Calculated properties

Within r2SCAN+rVV10, Zr2SnSe6 [P-31m] is found to have a heat of formation of -1.13 eV/atom. CdSO3 [P21/c] was studied in DFT (r2SCAN), where its net spin moment equals 0.00 μB per atom. Within r2SCAN+rVV10, LaY$_3$P$_4$ [Cmmm] is found to have a volume of 24.0 Å3/atom. KAgS [P$\bar{6}$m2] (element: K) was studied in r2SCAN, harmonic, where its RMS displacement of K along one axis at 298 K (r2SCAN) equals 0.142 Å. AlH$_8$PO$_8$ [I$\bar{4}$c2] was studied in hybrid DFT (HSE06), where its calculated energy band gap equals 7.12 eV. Hg$_2$SiTe$_4$ [I$\bar{4}$] was studied in DFT (r2SCAN), where its volume equals 33.0 Å3/atom. Mn$_3$Co$_4$AlC [Pmmm] was studied in DFT (r2SCAN), where its heat of formation equals -0.14 eV/atom. Y2Pt3Al2 [Pbam] was studied in DFT (r2SCAN), where its density equals 10.39 g/cm³, its energy above the lowest-energy combination of other phases equals 65 meV/atom, its E$_{coh}$ per atom equals 5.84 eV/atom and its DOS at E$_F$ equals 0.66 per eV per atom. Within DFT (PBE), high-temperature clinoenstatite (MgSiO3) [C2/c] is found to have a density of 3.17 g/cm³, an energy above the lowest-energy combination of other phases of 17 meV/atom and an E$_{coh}$ per atom of 5.87 eV/atom. When MgSiO3 (enstatite, Pbca) is measured, the density is 3.209 g/cm³ (298 K, given as specific gravity). GdPtGeH [P-6m2] was studied in DFT (r2SCAN), where its heat of formation equals -0.90 eV/atom. Within DFT (r2SCAN), Mn$_2$BiSb [P6$_3$/mmc] is found to have a density of 7.77 g/cm³, an E$_{coh}$ per atom of 2.91 eV/atom and a DOS at E$_F$ of 0.282 per eV per atom. Within DFT (PBE), NaLiIr$_2$Ga$_4$ [P4/mmm] is found to have a volume of 15.0 Å3/atom. HgRu$_2$O$_6$ [P$\bar{3}$1m] was studied in DFT (r2SCAN), where its density equals 7.41 g/cm³, its energy above the lowest-energy combination of other phases equals 35 meV/atom and its E$_{coh}$ per atom equals 4.23 eV/atom. KCrCl$_3$ [C2/c] was studied in r2SCAN+U+rVV10, where its density equals 2.62 g/cm³ and its energy above the lowest-energy combination of other phases equals 12 meV/atom. Within DFT (PBE), chalcopyrite LiGaTe$_2$ [I$\bar{4}$2d] is found to have a volume of 30.7 Å3/atom. Y$_7$ScO$_{12}$ [R$\bar{3}$] was studied in DFT (r2SCAN), where its net spin moment equals 0.00 μB per atom. MgBe5SiC4 [P-42m] was studied in DFT (r2SCAN), where its density equals 2.60 g/cm³ and its E$_{coh}$ per atom equals 4.84 eV/atom. Within r2SCAN+rVV10, K2PdClF3 [Amm2] is found to have a calculated energy band gap of 1.64 eV. Within DFT (r2SCAN), CaLa3Co3C3 [Imm2] is found to have a net spin moment of 0.00 μB per atom. Within hybrid DFT (HSE06), KCuSc$_2$S$_4$ [Cmcm] is found to have a calculated energy band gap of 1.67 eV. Within DFT (PBE), hexagonal UPt$_3$ is found to have a net spin moment of 0.39 μB per atom. Within DFT (PBE), LuFeCo [Imma] is found to have a heat of formation of -0.24 eV/atom. Within DFT (r2SCAN), LiFe6Ge6 [P6/mmm] is found to have a largest atom-resolved magnetic moment of 2.39 μB, a saturation magnetisation μ_0M_s of 0.00 T, a magnitude of the spin polarization at the Fermi level of 0.0 % and a ferromagnetic stabilization energy relative to the lowest competing magnetic order of -37 meV per magnetic atom. Within DFT (PBE), RbMnMoF6 [F-43m] is found to have a net spin moment of 0.22 μB per atom. RbAg$_2$NbO$_4$ [I$\bar{4}$2m] was studied in hybrid DFT (HSE06), where its calculated energy band gap equals 2.68 eV. Fe$_3$Al$_2$Ge$_3$ [P$\bar{4}$n2] was studied in DFT-LDA, where its density equals 7.24 g/cm³. TiSeI [Pmmn] (NM calculation) was studied in r2SCAN+rVV10, where its heat of formation equals -1.14 eV/atom. Within DFT (r2SCAN), CaVHO$_2$ [C2/c] is found to have a density of 3.92 g/cm³, an energy above the lowest-energy combination of other phases of -18 meV/atom and an E$_{coh}$ per atom of 5.22 eV/atom. Na$_4$In$_3$I$_{13}$ [P$\bar{4}$3m] was studied in DFT (PBE), where its density equals 1.69 g/cm³, its energy above the lowest-energy combination of other phases equals 49 meV/atom and its E$_{coh}$ per atom equals 2.21 eV/atom. Within DFT (r2SCAN), Ti$_2$TcAl [Fm$\bar{3}$m] is found to have a G of 71 GPa and an E of 188 GPa. Within an optimally tuned hybrid, MgSiF6 [R-3] is found to have a calculated energy band gap of 14.24 eV. Within DFT (r2SCAN), KLi$_2$P$_2$ [I4/mmm] is found to have a volume of 19.5 Å3/atom.